First-principles data

r2SCAN meta-GGA gives antiperovskite Sc3InN (Pm-3m) a lattice constant a of 4.463 Å, a density of 4.924 g/cm³, a mean distance to the nearest neighbour of 2.417 Å, a shortest distance from Sc to its first shell of neighbours of 2.232 Å and a longest distance from Sc to its first shell of neighbours of 2.232 Å. Experimentally, it has a = 4.448 Å (cubic). r2SCAN meta-GGA gives Al2 Mg6 Sr1 (#123) (+1.5% equibiaxial strain in (001)) a lattice constant a of 4.681 Å, a lattice constant c of 10.01 Å, a density of 2.176 g/cm³, a mean distance to the nearest neighbour of 2.933 Å, a shortest distance from Sr to its first shell of neighbours of 3.558 Å and a longest distance from Sr to its first shell of neighbours of 3.723 Å. r2SCAN meta-GGA gives Al1 Au2 Pd3 (#65) (-1% equibiaxial strain in (001)) a lattice constant a of 4.128 Å, a lattice constant b of 12.36 Å, a lattice constant c of 7.288 Å, a density of 13.22 g/cm³, a mean distance to the nearest neighbour of 2.672 Å and a shortest distance from Pd to its first shell of neighbours of 2.618 Å. DFT (PBEsol) gives Co3 Cr1 (#139) (+0.5% equibiaxial strain in (001)) (remark: doubtful) a lattice constant a of 3.464 Å, a lattice constant c of 6.851 Å, a density of 9.242 g/cm³, a mean distance to the nearest neighbour of 2.436 Å, a shortest distance from Cr to its first shell of neighbours of 2.436 Å and a longest distance from Cr to its first shell of neighbours of 2.450 Å. r2SCAN meta-GGA gives HfCr2N (Cmmm) a lattice constant a of 4.359 Å, a lattice constant b of 7.533 Å, a lattice constant c of 2.981 Å, a density of 10.06 g/cm³ and a mean distance to the nearest neighbour of 2.027 Å. rev-vdW-DF2 predicts that W3VS7Te (P3m1) (spins alternating (0001) planes) has a lattice constant a of 3.208 Å, a lattice constant c of 25.08 Å, a density of 7.090 g/cm³ and a mean distance to the nearest neighbour of 2.427 Å. r2SCAN meta-GGA predicts that NiAg4Al5 (P3m1) (-3% biaxial strain in the (0001) plane) has a lattice constant a of 2.794 Å, a lattice constant c of 22.37 Å, a density of 6.865 g/cm³, a mean distance to the nearest neighbour of 2.685 Å, a shortest distance from Al to its first shell of neighbours of 2.446 Å and a longest distance from Al to its first shell of neighbours of 2.836 Å. r2SCAN meta-GGA gives wolfram (W) (-1.5% uniaxial deformation along [111]) a lattice constant a of 3.166 Å, a density of 19.25 g/cm³, a mean distance to the nearest neighbour of 2.706 Å, a shortest distance from W to its first shell of neighbours of 2.706 Å, a longest distance from W to its first shell of neighbours of 2.753 Å and a mean transverse strain of 0.414 %. Measurements on unstrained W (bcc, Im-3m) find a = 3.15 Å (298 K) and a density of 19.3 g/cm³ (wire). r2SCAN+rVV10 gives Cr1 P2 Se6 (#146) (-1.5% equibiaxial strain in (0001)) a lattice constant a of 6.065 Å, a lattice constant c of 20.09 Å, a density of 4.574 g/cm³, a mean distance to the nearest neighbour of 2.228 Å, a shortest distance from P to its first shell of neighbours of 2.188 Å and a longest distance from P to its first shell of neighbours of 2.195 Å. r2SCAN meta-GGA predicts that CaAu2Si2 (I4/mmm) has a lattice constant a of 4.334 Å, a lattice constant c of 10.04 Å, a density of 8.631 g/cm³ and a mean distance to the nearest neighbour of 2.602 Å. Experimentally, CaAu2Si2 (I4/mmm) has a = 4.32, c = 10.02 Å (ThCr2Si2 type, single crystal, X-ray diffraction). DFT (PBEsol) gives Al1 Mn1 Ru1 Ti1 (#216) (moments aligned in the same direction) a lattice constant a of 5.971 Å, a density of 7.205 g/cm³ and a mean distance to the nearest neighbour of 2.585 Å. r2SCAN+rVV10 gives Ge5 Te6 (#166) (+2% equibiaxial strain in (0001)) a lattice constant a of 4.161 Å, a lattice constant c of 60.21 Å, a density of 6.229 g/cm³, a mean distance to the nearest neighbour of 2.852 Å, a shortest distance from Te to its first shell of neighbours of 2.803 Å and a strain normal to the (0001) plane of -2.545 %.